When Ge2Se3 (R-3m) is calculated with r²SCAN+rVV10, the bulk modulus K is 40 GPa.